r2SCAN+rVV10 run on Cl-passivated Si₀.₅Ge₀.₅(100)-2×1 (1 Cl/dimer atom) at an added O coverage of 19.6 atoms nm⁻², 1.23 nm² surface cell (remark: a rebuilt layer, which a real surface needn't reach; from a provisional projection; one random arrangement of the alloy) finished: mean O-Si ICOHP (added O bonded to 2 Si) = -8.76 eV, mean O-Si bond order ICOBI (added O bonded to 2 Si) = 0.75
PBEsol with a finer k-mesh on r2SCAN+rVV10 geometries run on shorted MIM capacitor with a wurtzite GaN(0001) dielectric and Cu(111) electrodes, monodomain ferroelectric 8 cation layers thick, fcc Cu constrained to its in-plane lattice, abrupt interfaces (remark: the same calculation in HSE06 missed its lab check; in GaN, electron barriers came out too high and hole barriers too low) finished: electron barrier (interface that the polarization points away from) = 0.85 eV, electron barrier (interface that the polarization points toward) = 0.93 eV, hole barrier (interface that the polarization points away from) = 1.06 eV, hole barrier (interface that the polarization points toward) = 0.99 eV
rev-vdW-DF2 run on Ti_4 cluster supported on a WS₂ monolayer, lowest-lying isomer found, unreacted with the support (remark: the same calculation in r2SCAN+rVV10 missed its lab check) finished: binding energy per atom against isolated adatoms (positive if bound) = 1.48 eV, energy per atom relative to the bulk metal = 1.75 eV, binding energy per atom against free atoms (positive if bound) = 3.64 eV
HSE run on substitutional Br on the S site in freestanding 1T-HfS₂ monolayer (remark: a carrier spreads over the cell; such sites, shapes and spins missed their lab check) finished: net spin moment (charge 0) = 1 μB, distance from the Br atom to its nearest neighbour, Hf (charge 0) = 2.85 Å, Bader charge of the Br atom (charge 0) = -0.66 e
HISS run on H interstitial near where Al₂O₃ meets the (0001) face of GaN, 1.3 Å into the GaN from interface 1, the Ga face, (0001), of GaN against Al2O3, bonded to 1 N at charge +1, bonded to 1 Ga at charge -1, Fermi level at the VBM of GaN, against H2 molecules (remark: one site in one model; the H stays a proton, with its electrons on the stack's own atoms; not checked against measurements) finished: formation energy (charge 0) = 2.23 eV
r2SCAN+rVV10 + transition-state theory with a kT/h prefactor run on an As dangling bond (backed by one As, one Ga and one In) near the interface of Al2O3 on As-terminated In0.5Ga0.5As(001), 1.4 Å into the In0.5Ga0.5As from interface 2, the lower As-terminated (001) face of In0.5Ga0.5As against Al2O3, total charge 0, reaction: As• + NH3 → As-NH2 + H (remark: one path at one site in one model; the bonds that change differ from those named; the released atom ends up bonded, not free; the products have a lower arrangement; not checked against measurements) finished: log10 of the zero-point-corrected reverse rate per second (at 125 °C) = 7.2, log10 of the zero-point-corrected reverse rate per second (at 400 °C) = 9.7
r²SCAN run on amorphous In-Ga-O with In:Ga = 1:1, O atom (bonded to 1 In and 2 Ga; 2.78 Å from the defect) at an O vacancy (charge +2; the missing O was bonded to 1 In and 2 Ga; nearest metals Ga at 1.7 Å, Ga at 1.8 Å, In at 2.1 Å, Ga at 3.0 Å and Ga at 3.2 Å) (remark: not checked against measurements; a learned potential made the glass; without the cell's charged background, about 0.2 eV higher per unit of positive charge; with the core hole its sign may differ) finished: initial-state O 1s binding-energy shift (relative to its element's mean in the defect-free film) = 0.10 eV, initial-state O 1s binding-energy shift (relative to the same atom without the defect) = 0.07 eV
r2SCAN+rVV10 run on unsupported (10-10) nanosheet of 6 cation layers taken from the wurtzite polymorph of AlN (P6_3mc), 2×1 supercell, 3 HF adsorbed on each surface per 31 Å² cell (remark: not checked against measurements) finished: mean bond length in cation layer 1 (counted from the surface, mean of both faces) = 1.844 Å, mean bond length in cation layer 2 (counted from the surface, mean of both faces) = 1.888 Å, mean bond length in cation layer 3 (counted from the surface, mean of both faces) = 1.888 Å
RPBE//rev-vdW-DF2 run on elementary step Al(C₂H₅)₃Br* + TiBr₃* → Al(C₂H₅)₂Br* + Ti(C₂H₅)Br₃* on the Al-terminated (110) surface of γ-TiAl (remark: this method puts whole depositions too far uphill; may include the slab's own magnetism) finished: reaction energy (each species adsorbed separately) = -0.25 eV
r2SCAN+rVV10//rev-vdW-DF2 run on loss of one H atom from adsorbed CH₃NC(CH₃)NCH₂ to the Al/Rh-terminated RhAl(110) surface, leaving CH₃NC(CH₃)NCH* and H* (remark: not checked against measurements) finished: reaction energy (each species adsorbed separately) = 0.07 eV
ωB97M-V//ωB97X-D3(BJ) run on gas-phase dissociative ionization e⁻ + Ru(CO)2(PMe3) → Ru(CO)2 + PMe3⁺ + 2 e⁻ (remark: not checked against measurements) finished: thermochemical threshold energy at 0 K = 9.62 eV
PBE0-D3(BJ)//ωB97X-D3(BJ) run on gas-phase dissociative ionization e⁻ + Si(nBu)Cl3 → Si(nBu)Cl2 + Cl⁺ + 2 e⁻ (remark: not checked against measurements) finished: thermochemical threshold energy at 0 K = 17.66 eV
RPBE//rev-vdW-DF2 run on CH₂CCH₂ adsorbed on tetragonal MoSi₂(110) with mixed Mo/Si termination (remark: the same calculation in rev-vdW-DF2 missed its lab check) finished: adsorption energy (negative if bound) = -1.38 eV, formation energy (against CH4(g) and H2(g)) = 3.47 eV
RPBE//PBE0-D3(BJ) run on the gas-phase reaction Ru(CH2CHCHCH2)(PhEt) → Ru(PhEt) + CH2CHCHCH2, PhEt: ethylbenzene (remark: not checked against measurements) finished: reaction enthalpy at 298 K = 294.2 kJ/mol
HSE06 on r2SCAN geometries run on amorphous oxide with a metal composition of In:Ga:Zn = 3:1:1, O atom (neighbours Zn at 1.85 Å (which has 4 O), Zn at 1.93 Å (4 O), In at 2.12 Å (6 O); 2.59 Å from the defect) at interstitial H (charge 0; as H on metal; nearest metals Zn at 1.7 Å, In at 1.9 Å, In at 3.4 Å, In at 3.5 Å and Zn at 3.6 Å) (remark: a learned potential made the glass; the structure isn't a minimum in HSE06; this form is never the stable one in HSE06) finished: isotropic ¹⁷O hyperfine coupling = -25.7 MHz, principal ¹⁷O hyperfine value (smallest in size) = -2.4 MHz, principal ¹⁷O hyperfine value (middle in size) = -2.7 MHz, principal ¹⁷O hyperfine value (largest in size) = -72.1 MHz
r²SCAN run on α-quartz silica (P3₂21, No. 154), point defect Liᵢ, lowest-energy configuration for each charge state (remark: not checked against measurements) finished: lowest principal value of the elastic dipole (positive if it expands the crystal) (charge +1, Fermi level at the valence band top) = 0.2 eV, middle principal value of the elastic dipole (positive if it expands the crystal) (charge +1, Fermi level at the valence band top) = 0.9 eV, highest principal value of the elastic dipole (positive if it expands the crystal) (charge +1, Fermi level at the valence band top) = 2.0 eV